Simulation summary

Q: What does r²SCAN give for a Ga atom (bonded to 4 O; 3.53 Å from the defect) at an O vacancy holding two H (charge 0; as two H on metals; the missing O was bonded to 2 In and 1 Ga; nearest metals In at 2.0 Å, Ga at 2.0 Å, In at 2.9 Å, Ga at 3.6 Å and Ga at 3.9 Å) in amorphous InGaZnO4 (remark: such values missed their lab check; a learned potential made the glass; includes a lasting rearrangement of the glass; the sign means little, as η is near 1)?
A: The gallium-71 quadrupolar coupling C_Q is 16.1 MHz and the electric-field-gradient (EFG) asymmetry η is 0.95.